crystal & symmetry & case & method & remark & result \\
\hline
Hf$_7$B$_6$CN$_2$ & Cmmm & temperature: 300, mass of: Hf, mass: 45.0 & Boltzmann equation in r2SCAN, with Hf's mass set to 45 & without scattering by electrons; metallic, and in good metals electrons carry most of the heat; the lattice part leaves out scattering by electrons, so may be too high & average lattice thermal conductivity at 300 K (BTE, r2SCAN) with the atomic mass of one element changed 28.65 W/(m K); orientationally averaged lattice thermal conductivity κ$_l$ at 300 K with monoisotopic elements and mass substitution on one species (Peierls–Boltzmann equation, r2SCAN) 30.65 W/(m K) \\
CuAlSeS & I2$_1$2$_1$2$_1$ & temperature: 300, mass of: Al, mass: 69.7 & Boltzmann equation in r2SCAN, with Al's mass set to 69.7 & - & average lattice thermal conductivity at 300 K (BTE, r2SCAN) with the atomic mass of one element changed 6.07 W/(m K); largest eigenvalue of κ$_{lat}$ (r2SCAN, phonon BTE, T = 300 K, one element's mass altered) 6.25 W/(m K); smallest principal component of the lattice thermal conductivity tensor at 300 K from the Boltzmann transport equation with r²SCAN and a modified mass for one element 5.73 W/(m K); lattice thermal conductivity anisotropy κ$_{max}$/κ$_{min}$ at 300 K with one element's mass changed (BTE, r2SCAN) 1.09; orientationally averaged lattice thermal conductivity κ$_l$ at 300 K with monoisotopic elements and mass substitution on one species (Peierls–Boltzmann equation, r2SCAN) 6.11 W/(m K); mean relative phonon linewidth at 300 K (BTE, r2SCAN, one element's mass changed) 2.74 % \\
T2-MgAl$_2$C$_2$ & - & temperature: 300, grain: 20, mass of: Mg, mass: 6.0 & Boltzmann equation in r2SCAN, with Mg's mass set to 6 & - & average lattice thermal conductivity at 300 K (BTE, r2SCAN) with the atomic mass of one element changed 22.09 W/(m K); largest eigenvalue of κ$_{lat}$ (r2SCAN, phonon BTE, T = 300 K, one element's mass altered) 24.70 W/(m K); smallest principal component of the lattice thermal conductivity tensor at 300 K from the Boltzmann transport equation with r²SCAN and a modified mass for one element 16.86 W/(m K); lattice thermal conductivity anisotropy κ$_{max}$/κ$_{min}$ at 300 K with one element's mass changed (BTE, r2SCAN) 1.46; orientationally averaged lattice thermal conductivity κ$_l$ at 300 K with monoisotopic elements and mass substitution on one species (Peierls–Boltzmann equation, r2SCAN) 22.22 W/(m K); mean relative phonon linewidth at 300 K (BTE, r2SCAN, one element's mass changed) 1.30 % \\
ZrOTe & P4/nmm & temperature: 300, mass of: O, mass: 128.0 & Boltzmann equation in r2SCAN+rVV10, with O's mass set to 128 & - & average lattice thermal conductivity at 300 K (BTE, r2SCAN) with the atomic mass of one element changed 7.73 W/(m K); largest eigenvalue of κ$_{lat}$ (r2SCAN, phonon BTE, T = 300 K, one element's mass altered) 10.67 W/(m K); smallest principal component of the lattice thermal conductivity tensor at 300 K from the Boltzmann transport equation with r²SCAN and a modified mass for one element 1.86 W/(m K); lattice thermal conductivity anisotropy κ$_{max}$/κ$_{min}$ at 300 K with one element's mass changed (BTE, r2SCAN) 5.73; orientationally averaged lattice thermal conductivity κ$_l$ at 300 K with monoisotopic elements and mass substitution on one species (Peierls–Boltzmann equation, r2SCAN) 7.82 W/(m K); mean relative phonon linewidth at 300 K (BTE, r2SCAN, one element's mass changed) 1.46 % \\
GeS$_2$ & Fdd2 & temperature: 300, mass of: S, mass: 79.0 & Boltzmann equation in r2SCAN, with S's mass set to 79 & - & average lattice thermal conductivity at 300 K (BTE, r2SCAN) with the atomic mass of one element changed 0.74 W/(m K); largest eigenvalue of κ$_{lat}$ (r2SCAN, phonon BTE, T = 300 K, one element's mass altered) 1.00 W/(m K); smallest principal component of the lattice thermal conductivity tensor at 300 K from the Boltzmann transport equation with r²SCAN and a modified mass for one element 0.45 W/(m K); lattice thermal conductivity anisotropy κ$_{max}$/κ$_{min}$ at 300 K with one element's mass changed (BTE, r2SCAN) 2.23; orientationally averaged lattice thermal conductivity κ$_l$ at 300 K with monoisotopic elements and mass substitution on one species (Peierls–Boltzmann equation, r2SCAN) 0.75 W/(m K); mean relative phonon linewidth at 300 K (BTE, r2SCAN, one element's mass changed) 2.90 % \\
hexagonal antiperovskite Ba3SbN & P63/mmc & temperature: 300, mass of: Sb, mass: 209.0 & Boltzmann equation in r2SCAN+rVV10, with Sb's mass set to 209 & - & average lattice thermal conductivity at 300 K (BTE, r2SCAN) with the atomic mass of one element changed 1.38 W/(m K); largest eigenvalue of κ$_{lat}$ (r2SCAN, phonon BTE, T = 300 K, one element's mass altered) 2.55 W/(m K); smallest principal component of the lattice thermal conductivity tensor at 300 K from the Boltzmann transport equation with r²SCAN and a modified mass for one element 0.80 W/(m K); lattice thermal conductivity anisotropy κ$_{max}$/κ$_{min}$ at 300 K with one element's mass changed (BTE, r2SCAN) 3.19; orientationally averaged lattice thermal conductivity κ$_l$ at 300 K with monoisotopic elements and mass substitution on one species (Peierls–Boltzmann equation, r2SCAN) 1.38 W/(m K); mean relative phonon linewidth at 300 K (BTE, r2SCAN, one element's mass changed) 4.35 % \\
RbScO$_2$ & R-3m & temperature: 300, mass of: Sc, mass: 160.0 & Boltzmann equation in r2SCAN, with Sc's mass set to 160 & - & average lattice thermal conductivity at 300 K (BTE, r2SCAN) with the atomic mass of one element changed 8.95 W/(m K); largest eigenvalue of κ$_{lat}$ (r2SCAN, phonon BTE, T = 300 K, one element's mass altered) 10.53 W/(m K); smallest principal component of the lattice thermal conductivity tensor at 300 K from the Boltzmann transport equation with r²SCAN and a modified mass for one element 5.80 W/(m K); lattice thermal conductivity anisotropy κ$_{max}$/κ$_{min}$ at 300 K with one element's mass changed (BTE, r2SCAN) 1.81; orientationally averaged lattice thermal conductivity κ$_l$ at 300 K with monoisotopic elements and mass substitution on one species (Peierls–Boltzmann equation, r2SCAN) 9.01 W/(m K); mean relative phonon linewidth at 300 K (BTE, r2SCAN, one element's mass changed) 2.26 % \\
LaVN$_3$ & P1 & temperature: 300, grain: 20, mass of: V, mass: 180.9 & Boltzmann equation in r2SCAN, with V's mass set to 180.9 & - & average lattice thermal conductivity at 300 K (BTE, r2SCAN) with the atomic mass of one element changed 7.62 W/(m K); largest eigenvalue of κ$_{lat}$ (r2SCAN, phonon BTE, T = 300 K, one element's mass altered) 10.00 W/(m K); smallest principal component of the lattice thermal conductivity tensor at 300 K from the Boltzmann transport equation with r²SCAN and a modified mass for one element 5.92 W/(m K); lattice thermal conductivity anisotropy κ$_{max}$/κ$_{min}$ at 300 K with one element's mass changed (BTE, r2SCAN) 1.69; orientationally averaged lattice thermal conductivity κ$_l$ at 300 K with monoisotopic elements and mass substitution on one species (Peierls–Boltzmann equation, r2SCAN) 7.63 W/(m K); mean relative phonon linewidth at 300 K (BTE, r2SCAN, one element's mass changed) 1.38 % \\
chalcopyrite BeSiAs$_2$ & - & temperature: 300, mass of: Be, mass: 65.4 & Boltzmann equation in r2SCAN, with Be's mass set to 65.4 & - & average lattice thermal conductivity at 300 K (BTE, r2SCAN) with the atomic mass of one element changed 44.59 W/(m K); largest eigenvalue of κ$_{lat}$ (r2SCAN, phonon BTE, T = 300 K, one element's mass altered) 45.27 W/(m K); smallest principal component of the lattice thermal conductivity tensor at 300 K from the Boltzmann transport equation with r²SCAN and a modified mass for one element 43.22 W/(m K); lattice thermal conductivity anisotropy κ$_{max}$/κ$_{min}$ at 300 K with one element's mass changed (BTE, r2SCAN) 1.05; orientationally averaged lattice thermal conductivity κ$_l$ at 300 K with monoisotopic elements and mass substitution on one species (Peierls–Boltzmann equation, r2SCAN) 44.75 W/(m K); mean relative phonon linewidth at 300 K (BTE, r2SCAN, one element's mass changed) 0.32 % \\
KSi$_3$As$_3$ & Pbam & temperature: 300, grain: 50, mass of: K, mass: 4.0 & Boltzmann equation in r2SCAN, with K's mass set to 4 & - & average lattice thermal conductivity at 300 K (BTE, r2SCAN) with the atomic mass of one element changed 7.07 W/(m K); largest eigenvalue of κ$_{lat}$ (r2SCAN, phonon BTE, T = 300 K, one element's mass altered) 16.83 W/(m K); smallest principal component of the lattice thermal conductivity tensor at 300 K from the Boltzmann transport equation with r²SCAN and a modified mass for one element 0.98 W/(m K); lattice thermal conductivity anisotropy κ$_{max}$/κ$_{min}$ at 300 K with one element's mass changed (BTE, r2SCAN) 17.14; orientationally averaged lattice thermal conductivity κ$_l$ at 300 K with monoisotopic elements and mass substitution on one species (Peierls–Boltzmann equation, r2SCAN) 7.10 W/(m K); mean relative phonon linewidth at 300 K (BTE, r2SCAN, one element's mass changed) 1.66 % \\
Hg3BeTe4 & P-43m & temperature: 300, mass of: Hg, mass: 112.4 & Boltzmann equation in r2SCAN+rVV10, with Hg's mass set to 112.4 & - & average lattice thermal conductivity at 300 K (BTE, r2SCAN) with the atomic mass of one element changed 0.95 W/(m K); largest eigenvalue of κ$_{lat}$ (r2SCAN, phonon BTE, T = 300 K, one element's mass altered) 0.95 W/(m K); smallest principal component of the lattice thermal conductivity tensor at 300 K from the Boltzmann transport equation with r²SCAN and a modified mass for one element 0.95 W/(m K); lattice thermal conductivity anisotropy κ$_{max}$/κ$_{min}$ at 300 K with one element's mass changed (BTE, r2SCAN) 1.00; orientationally averaged lattice thermal conductivity κ$_l$ at 300 K with monoisotopic elements and mass substitution on one species (Peierls–Boltzmann equation, r2SCAN) 0.96 W/(m K); mean relative phonon linewidth at 300 K (BTE, r2SCAN, one element's mass changed) 7.08 % \\
La2InTe & Cmcm & temperature: 300, mass of: La, mass: 45.0 & Boltzmann equation in r2SCAN, with La's mass set to 45 & without scattering by electrons; metallic, and in good metals electrons carry most of the heat; the lattice part leaves out scattering by electrons, so may be too high & average lattice thermal conductivity at 300 K (BTE, r2SCAN) with the atomic mass of one element changed 8.70 W/(m K); largest eigenvalue of κ$_{lat}$ (r2SCAN, phonon BTE, T = 300 K, one element's mass altered) 11.05 W/(m K); smallest principal component of the lattice thermal conductivity tensor at 300 K from the Boltzmann transport equation with r²SCAN and a modified mass for one element 4.22 W/(m K); lattice thermal conductivity anisotropy κ$_{max}$/κ$_{min}$ at 300 K with one element's mass changed (BTE, r2SCAN) 2.62; orientationally averaged lattice thermal conductivity κ$_l$ at 300 K with monoisotopic elements and mass substitution on one species (Peierls–Boltzmann equation, r2SCAN) 8.91 W/(m K); lattice thermal conductivity along the a axis at 300 K from the Boltzmann transport equation in r2SCAN with the atomic mass of one element changed 10.83 W/(m K) \\